orthorhombic Ti4MoGeSi2 [#44], +1.2% biaxial strain in the (001) plane | HISS | density of electronic states g(E) within roughly 0.2 eV on either side of the Fermi level: 0.442 states/eV per atom | strain energy: 2.631 meV atom⁻¹ | direction-averaged in-plane stress σip (positive for tension): 2.258 GPa